Simulation summary

| compound | symmetry | system | method | result |
|---|---|---|---|---|
| LaCoSi3 | I4mm | - | DFT-PBEsol | V/N 16.4 Å^3/atom |
| Cd1 In1 Zr6 | Pm$\bar{3}$ | 1 + 1 superlattice | v2-sregTM | calculated band gap E$_{g}$ 0.00 eV |